Simulation summary

Calculations on rhombohedral In$_2$Ga$_2$AlSb$_5$ [R3m, no. 160] with LDA yield a volume per atom of 30.3 Å³ per atom.
Calculations on rhombohedral In$_2$Ga$_3$P$_4$As [R3m, no. 160] with PET-OMat-S (machine-learned potential) yield a modulus of rigidity (Hill average) of 36.23 GPa, a Young's modulus (Voigt–Reuss–Hill average) of 91.20 GPa, a single-crystal elastic constant C11 of 113.8 GPa, a single-crystal elastic constant C12 of 36.59 GPa, a single-crystal elastic constant C13 of 33.19 GPa and a single-crystal elastic constant C33 of 134.6 GPa.
Calculations on triclinic In$_2$Si$_2$S$_3$O$_3$ [P1, no. 1] ([001] axis strained uniaxially by -2%) with HSE06 yield a lowest Γ-point phonon frequency excluding acoustic modes (imaginary reported as negative) of 58.37 cm⁻¹.
Calculations on baddeleyite-type TiO$_2$ with GW (G₀W₀@PBE) yield a computed E$_{gap}$ of 3.62 eV. When TiO2 (anatase, I41/amd) is measured, the band gap is 3.2 eV (bulk value).
Calculations on rhombohedral MgCd$_4$Se$_2$Te$_3$ [R3m, no. 160] (P = 6 GPa) with HSE06 yield a lowest Γ-point phonon frequency excluding acoustic modes (imaginary reported as negative) of 15.02 cm⁻¹.
Calculations on hexagonal Zr$_2$TiN [P6$_3$/mmc, no. 194] with MS-PBEl yield a volume per atom of 16.9 Å³ per atom.
With r2SCAN, we obtain for orthorhombic CdHg$_3$Se$_2$Te$_2$ [Cmm2, no. 35] a formation energy of -0.31 eV per atom.
Calculations on orthorhombic HfPt$_3$Zr$_4$N$_2$ [Fmmm, no. 69] with r2SCAN+SOC yield a formation energy of -0.53 eV per atom.
With PBEsol, we obtain for monoclinic CsSnFBr$_2$ [P2$_1$/m, no. 11] (P = 3 GPa) a volume per atom of 26.7 Å³ per atom.
Calculations on triclinic Zn$_2$SnSiAsP$_3$ [P1, no. 1] with PBEsol yield a computed E$_{gap}$ of 0.98 eV.
With HISS+SOC, we obtain for trigonal GaAl$_2$BP$_4$ [P3m1, no. 156] a computed E$_{gap}$ of 1.93 eV.
With evGW@r2SCAN, we obtain for rhombohedral KRhS$_2$ [R-3m, no. 166] a computed E$_{gap}$ of 0.29 eV.
Calculations on orthorhombic In$_4$GaP$_4$Sb [Imm2, no. 44] with r2SCAN yield a lowest Γ-point phonon frequency excluding acoustic modes (imaginary reported as negative) of 38.16 cm⁻¹.
With PBEsol, we obtain for orthorhombic La$_2$RuGe [Amm2, no. 38] an electronic density of states near the Fermi level (within about 0.2 eV) of 0.699 states/eV per atom, an avg. Fermi velocity v$_F$ of 3.287 10⁵ m/s, a modulus of rigidity (Hill average) of 19.47 GPa, a Young's modulus (Voigt–Reuss–Hill average) of 53.38 GPa, a VRH Poisson's ratio of 0.371 and a polycrystalline longitudinal sound velocity of 3.495 km s⁻¹.
With r2SCAN+D3(BJ), we obtain for rhombohedral ZnAlInTiO$_6$ [R3, no. 146] a mean electronic dielectric constant ε$_∞$ of 4.532, a long-wavelength refractive index n$_∞$ averaged over polarisation directions of 2.129 and a Δn (n$_e$ − n$_o$) of -0.126.
With r2SCAN, we obtain for Rb2AsBr5 [I4mm] an electron effective mass m* of 0.67 m0.